First-principles data

(1,3-cyclohexadiene)(methylcyclopentadienyl)iridium adsorbed on Ir(111), with a quarter layer of O in fcc hollows (2×2), non-dissociative adsorption, θ = 0.98 nm⁻² / rev-vdW-DF2 (remark: partly dissociated, with a bond stretched by over 18%; a bond of the surface opens) / shortest bond from adsorbate Ir to surface Ir 2.71 Å